crystal; symmetry; case; theory; remark; result
Ge3Si; R-3m; +3% biaxial strain in the (0001) plane; GFN1-xTB (tight binding); -; "energy relative to the unstrained cell 17.83 meV/atom; mean in-plane stress, positive in tension 3.786 GPa"
BC2N; P2221; -0.8% biaxial strain in the (010) plane; PBE0; doubtful: it includes the strain energy of another functional's geometry; energy relative to the unstrained cell 0.458 meV/atom
BST 50/50; Fm3̄m, No. 225; uniaxially strained by +0.5% along [110]; rigid-ion Morse (force field); -; "energy relative to the unstrained cell 0.233 meV/atom; uniaxial stress, positive in tension 1.195 GPa"
rutile titanium(IV) oxide; -; biaxially strained by -1.2% in the (110) plane; rigid-ion Morse (force field); -; "energy relative to the unstrained cell 5.064 meV/atom; mean in-plane stress, positive in tension -6.602 GPa"